Computed values

## wurtzite ZnO [P63mc], Sn on Zn's site, charge +2, atom: Zn with 4 O at 1.93 to 2.09 Å, 3.3 Å from the defect
r2SCAN results
Bader charge of Zn (ground state): 1.28 e
change in the Bader charge of Zn (from the perfect crystal): 0.01 e

## gas-phase dissociative ionization e⁻ + PdMe2 → PdMe⁺ + CH3 + 2 e⁻
r2SCAN-D4//ωB97X-D3(BJ) results
remark: not checked against measurements
thermochemical threshold energy at 0 K: 10.25 eV

## a shorted capacitor of tetragonal (P4mm) BaTiO3 (001) between SrO-ended SrRuO3(001) electrodes, 13 cation planes thick, ending in TiO2, cubic perovskite SrRuO3 strained to fit the film, abrupt single-domain model
RPBE on r2SCAN+rVV10 geometries results
remark: the same calculation in r2SCAN+rVV10 missed its lab check; includes any change in the interface's bonding
change in the electron barrier on polarization switching (pointing away from the electrode minus toward it): 0.51 eV

## amorphous In-Ga-Zn-O (In:Ga:Zn = 1:3:2), O atom (of a hydroxyl; neighbours Ga at 2.01 Å (which has 5 O), Zn at 2.14 Å (4 O), In at 2.33 Å (6 O); H at 0.985 Å; 0.98 Å from the defect) at interstitial H (charge +1; as a hydroxyl; nearest metals Ga at 2.5 Å, Zn at 2.7 Å, In at 2.8 Å, Ga at 3.4 Å and Ga at 3.4 Å)
LAK on r2SCAN geometries results
remark: such values missed their lab check; a learned potential made the glass
quadrupole coupling C_Q of ¹⁷O: -5.26 MHz
field-gradient asymmetry η: 0.28

## a regular Zn-O bond near the interface of amorphous Al2O3 on amorphous InGaZn4O7, 0.2 Å into the amorphous Al2O3 from interface 1, total charge 0, reaction: among the atoms of Zn-O + HF, a step that breaks Zn-O, O-H, O-Al, Al-O, Al-O, Al-O, Al-O and F-H and forms Ga-O, O-Al, O-Al, O-Al, Al-O, Al-F, Al-O, Al-O, Al-O, Al-F, Al-O and O-H
HISS results
remark: one path at one site in one model; a more direct path may be much lower; an end point may not be fully relaxed; may include a change elsewhere in the stack; more than one step, with one saddle converged; not checked against measurements
energy of the transition state relative to the neutral site alone and HF in the gas: 0.65 eV

## gaseous TeH(SiMe3), name: hydrido(trimethylsilyl)tellurium
PBE0-D3(BJ)//ωB97X-D3(BJ) results
remark: not checked against measurements; the ion is at best metastable
adiabatic electron affinity: -0.17 eV
anion vertical detachment energy: 1.42 eV

## W at the Σ5 (310)[001] symmetric tilt grain boundary in fcc Ir, one solute atom per 0.94 nm²
PBEsol results
remark: the same calculation in r2SCAN missed its lab check
segregation energy from a substitutional site in bulk Ir (negative if bound) (most stable site): -0.31 eV

## polar orthorhombic (Pca21) Hf0.5Zr0.5O2 with Gd on 6.25% of the cation sites and compensating vacancies on 1.56% of the O sites, (111) film at -2% biaxial strain, one quasi-random Hf15Zr15Gd2O63 cell, uniform polarization reversal with the polar and spacer layers swapping roles
PBEsol results
remark: not checked against measurements
switching barrier: 42.0 meV per formula unit
energy of the reversed state relative to the start, with the dopants left in place: 21.0 meV per formula unit
spontaneous polarization (half the charge switched along c): 52.9 μC/cm²

## bare β-Si3N4(0001), N atom (in C2H6N; bonded to 2 C, and to Si of the surface) of the adsorbed product of the step SiMe3(NMe2) → SiMe3* + NMe2*, coverage 0.67 per nm²
HSE06 ΔSCF on r2SCAN+rVV10 geometries results
remark: its lab check passed, but had no case like this; the surface is metastable, as it has a lower form; the product may have lower forms
core-level N 1s binding energy (from the vacuum level of the adsorbate-free surface, calibrated to one measured line): 403.78 eV
core-level N 1s binding-energy shift (relative to the substrate's own line): 1.12 eV

## Al-doped HfO2/SiO2/Si(001), Si atom (bonded to 4 O at 1.59 to 1.61 Å; 1.4 Å into the amorphous SiO2 from the Si/SiO2 interface at the channel's lower face) in a stack
r2SCAN ΔSCF on HSE06 geometries results
remark: atoms' shifts narrowly missed their lab check; one small model of the interface; the frozen core made Si's shifts 12% too large in test molecules; includes this model's interface dipole
core-level Si 2p binding-energy shift (relative to the mean line inside the Si): 3.55 eV

## polycrystalline CsCl-type NiAl interconnect with a 1 nm non-conducting liner, trench twice as deep as wide, 295 K, diffuse walls, no grain boundaries
LAK + a Boltzmann-Landauer line model results
remark: not checked against measurements; some of the line model's inputs missed their lab checks
resistance per length (12 nm wide trench): 520 Ω/μm

## reaction [Au(NH3)(H2O)]⁺ + NH3 ⇌ [Au(NH3)2]⁺ + H2O in aqueous solution
ωB97M-V/SMD//B3LYP-D4 with 12 explicit outer waters results
remark: this method missed its lab check; the method's mean absolute error on like measurements is 1.8 log units
log10 of the binding constant at 25 °C: 11.7
standard Gibbs energy of reaction at 25 °C: -66.9 kJ/mol

## SiH2Cl on Si/Ti-terminated Ti5Si3(0001)
optB88-vdW//rev-vdW-DF2 results
remark: the same calculation in rev-vdW-DF2 missed its lab check; the program warned about an electronic state
formation energy (against SiH4(g), HCl(g) and H2(g)): -3.06 eV

## CH3C(O)NCH2/Ru(10-15) adsorption system
optB88-vdW//rev-vdW-DF2 results
remark: the same calculation in rev-vdW-DF2 missed its lab check on binding energies
harmonic free energy of adsorption at 10 Pa (200 °C): -1.79 eV
harmonic free energy of adsorption at 10 Pa (300 °C): -1.51 eV
harmonic free energy of adsorption at 10 Pa (400 °C): -1.22 eV

## bcc Mo Σ13(510)[001] symmetric tilt GB with Al solute, substituting for Mo, 1.32 solute atoms per nm²
r2SCAN + Landauer transport results
remark: this method missed its lab check on pure metals' clean boundaries; may not be converged
specific resistance added to the clean boundary's: 0.098 fΩ m²
specific resistance: 0.686 fΩ m²
mean electron reflection probability: 45.8 %
Landauer conductance per area: 0.6679 ×10¹⁵ S/m²

## ZrN [Fm-3m], Ag migration by the vacancy mechanism, on Zr's site, paired with a vacancy of Zr
HSE06 on r2SCAN geometries results
remark: not checked against measurements; a hybrid on so coarse a k-mesh is unreliable in a metal; activation energies built on it missed their lab check
migration barrier (in all three dimensions): 3.39 eV

## alpha-calcium fluoride, F monovacancy, in its lowest form at each charge
DD-r2SCAN results
remark: the supercell may bias an open shell's anisotropy; not checked against measurements
slope of the formation energy with tensile biaxial strain in the (001) plane (charge 0): -11 meV/%
slope of the formation energy with tensile strain under uniaxial stress along [110] (charge 0): -3 meV/%

## unsupported 8-cation-layer (001) slab cleaved from ferroelectric o-ZrO2 (Pca21), polar axis c, with 1 × (OH⁻ added on the positive face and H⁺ added on the negative face) per 27 Å² cell
r2SCAN+rVV10 results
remark: not checked against measurements; sensitive to the arrangement of H
vacuum level at the polarization's positive face minus that at its negative face: 0.11 eV

## Si–O bond-breaking reaction of the SiO2 model cluster SiF3-OSi(OH)3 with HF and AcOH in water, 3 further explicit waters, etchant at 1 mol/L, its parts already together, associative path
r2SCAN-D4/SMD//B3LYP-D4 results
remark: this method missed its lab check; the change with temperature is unreliable
log10 of the Eyring rate per bond in s⁻¹ (80 °C, 1 mol/L of preassociated etchant): 8.2

## OH-terminated a-WO3 (4.1 OH/nm²) as a model for tungsten native oxide, (cyclopentadienyl)tris(dimethylamido)hafnium adsorbed, 1.46 nm² cell
r2SCAN+rVV10 results
remark: one patch of a glass that a learned potential made
shortest distance from the molecule's Hf to the surface's O: 2.22 Å
shortest distance from the molecule's N to the surface's W: 2.15 Å
elongation of the molecule's most stretched Hf-N bond on adsorption: 12 %
net Bader charge of the adsorbed molecule: 0.34 e

## gas-phase dissociative ionization e⁻ + Fe(dmbd) → Fe + dmbd⁺ + 2 e⁻, dmbd: 2,3-dimethylbutadiene
ωB97M-V//ωB97X-D3(BJ) results
remark: not checked against measurements
thermochemical threshold energy at 0 K: 9.04 eV

## NiSi(010) (clean surface, Pnma indexing, b = shortest axis), Cl atom (bonded to Si of the surface; Cl-surface Si 2.12 Å) of reacted GeCl4 (split into Cl3Ge (on Ni and Si) and Cl (on Si)), coverage 0.89 per nm²
RPBE ΔSCF on r2SCAN+rVV10 geometries results
remark: its lab check passed, but had no case like this; the thin slab distorts; the surface is metastable, as it has a lower form; other products may be lower
core-level Cl 2p3/2 binding energy (from the Fermi level, calibrated to one measured line): 198.64 eV

## Hf2Pd2In [P4/mbm], r2SCAN structure
r2SCAN + spin-orbit coupling + Boltzmann transport with a constant mean free path results
remark: the same calculation in r2SCAN missed its lab check; so anisotropic that a polycrystal's value can lie far from the mean
apparent carrier density from the size of the mean Hall coefficient at 295 K: 2.62 ×10²² cm⁻³
Hall mobility at 295 K per nm of mean free path: 1.43 cm²/(V s)

## W [Im-3m], jump of one solute V atom into a neighboring W vacancy, 2.74 Å jump with fractional vector 0.5, 0.5, 0.5
LAK + a wind-force scattering model results
remark: the same calculation in r2SCAN missed its lab check; the calculated sign isn't robust; its sign is often wrong in transition metals
electron-wind coefficient K, the wind's effective charge times the resistivity (negative if pushed along the electron flow) (current along the jump): 6 μΩ cm